Calculated properties

According to rev-vdW-DF2, the (101) face of Rb2PdBr4Cl2 (#139) (thickness t = 11.8 Å) has an electron affinity of 5.39 eV.

At the SevenNet-0 (machine-learned potential) level, ZrTi2Pt3Si3 (#156) shows a shear modulus (Hill average) of 20.39 GPa, a Young's modulus (Hill average) of 58.59 GPa, an elastic constant C11 of 180.5 GPa, an elastic constant C12 of 139.8 GPa, an elastic constant C13 of 141.5 GPa and an elastic constant C33 of 184.1 GPa.

At the DFT-PBEsol level, Mg15Rh3CuHg2 (#12) shows an energy of formation of -0.20 eV per atom.

According to DFT (LDA), TiRhAs (F-43m) has a bulk modulus of 183 GPa.

According to hybrid DFT (HSE06), the v_Mo (q = 0) defect (site 2 of 3) in Hf2Ta3Mo3C8 (#1) (32-atom supercell, referenced to the pure elements) (remark: doubtful: it includes the strain energy of another functional's geometry) has a defect formation energy of 2.82 eV.

At the DFT (r2SCAN) level, Mg substituting for Sc (next to 4 Ag, 3 Ga and 1 Zn) in Sc4Ag2ZnGa (R-3m) (1 in 16) shows a lattice constant a of 4.772 Å, a lattice constant c of 23.45 Å, a mean distance from the doped site to its 8 nearest neighbours of 2.940 Å and a change in volume per atom of -0.533 %.

According to SCAN+rVV10, a neutral Nb-on-In antisite in NbV4In (F-43m) (24-atom cell) has a density of states within about 0.4 eV of the Fermi level of 1.113 states/eV per atom.

According to DFT-PBEsol, the Sn_Ga defect in Ti2GaC MAX phase (substituted fraction x = 1/8) has a density of states within about 0.4 eV of the Fermi level of 0.356 states/eV per atom.

At the HSEsol level, the (001) surface of AuInTe2 (I-42m) (20.7 Å film) shows a calculated band gap of 1.89 eV.

At the hybrid DFT (HSE06) level, the (010) face of ordered Hg0.2Zn0.8S0.4Te0.6 (#8) (thickness t = 6.2 Å) shows an ionization potential of 5.90 eV.

According to DFT (r2SCAN), FePt4Ni3 (#139) has a net moment of 0.96 μB per atom.

At the N12 level, the Fe_Pt defect (site 2 of 2) in SnPt4S10 (#2) (substituted fraction x = 1/8) (remark: doubtful: it includes the strain energy of another functional's geometry) shows a substitution energy of 0.72 eV.